Simulation summary

Calculations on MnFePd3Ni3 (space group #115) with PET-OMat-S (machine-learned potential) yield a K_0 of 161 GPa. Calculations on ordered NiSi0.75Ge0.25 (space group #6) (-3.6% biaxial strain in the (010) plane, other dimensions held) with DFT-LDA yield a D(E) averaged from about 0.2 eV below to about 0.2 eV above E_F of 0.229 states/eV per atom.